Calculated properties

Compound; Space group; Case; Theory; Remark; Franck–Condon relaxation energy in charge state +1 after a vertical transition from charge state 0 [eV]; Huang-Rhys parameter for charge state +1, from the relaxed geometry of charge state 0; ħΩ (charge +1, +1/0 configuration coordinate) [meV]; Franck–Condon relaxation energy in charge state 0 after a vertical transition from charge state +1 [eV]; Huang-Rhys parameter for charge state 0, from the relaxed geometry of charge state +1; ħΩ (charge 0, +1/0 configuration coordinate) [meV]
monoclinic HfO2; P21/c; W interstitial, spin state with total moment 1 μB for defect charge +1 and 0 μB for defect charge 0; DFT-r2SCAN; "the spin is unsure; such values missed their lab check"; 0.86; 26; 25; 0.76; 23; 24